Computed values

According to r²SCAN, diffusion of C along the Σ3 (111) symmetric tilt grain boundary with a [11̄0] tilt axis in bcc Mo (remark: this method missed its lab check) has an interstitial C migration energy along [11̄0] of 1.93 eV and an interstitial C migration energy along [112̄] of 1.97 eV. According to r²SCAN, C diffusion along the coincidence interface of Mo(110) with N-terminated wurtzite AlN(000-1) (6:5 supercell match, relative rotation 19.5°, with the strain (1.4% and -0.6%) applied to AlN) (remark: this method missed its lab check; an idealized interface; some host atoms leave their sites in the lowest form) has an interstitial C migration energy along [1̄11] of 1.88 eV and an interstitial C migration energy along [11̄2] of 1.88 eV. According to RPBE, C transport along the coincidence interface of Cu(111) with α-Al₂O₃(0001), Al-terminated (13:4 supercell match, relative rotation 13.9°, with the strain (-4.2% and -4.2%) applied to Al₂O₃) (remark: the same calculation in r2SCAN missed its lab check; an idealized interface; the cell's two interfaces act on each other across the thin layer) has an interstitial C migration energy along [1̄01] of 0.75 eV and an interstitial C migration energy along [12̄1] of 0.75 eV.